When (O2)_i in a-InGaO (In:Ga = 3:1) (at a site beside a void where it rests at charge 0 as a triplet O2 molecule, with O bonded to In at 2.64 Å, and O bonded to In at 2.51 Å, In at 2.51 Å, Fermi level at the conduction band minimum, against O2 gas) is calculated with HSE06 (relaxed in HSE06) (remark: a learned potential made the glass; not checked against measurements, and a related check on crystals missed; without dispersion; one site in one model; includes a lasting rearrangement of the glass), the energy of formation for charge state -1 is 0.31 eV.
When Ni at the Σ3 (112)[1-10] symmetric tilt grain boundary in fcc Cu (substituting for Cu, 6.39 solute atoms per nm²) is calculated with r2SCAN (remark: the solute's site lies off the boundary plane), the shortest Ni-Cu contact is 2.39 Å, the minimum Ni-Ni distance is 2.53 Å, the Bader charge on the nickel solute is -0.11 e and the change in grain boundary normal expansion with respect to the clean boundary is -0.05 Å.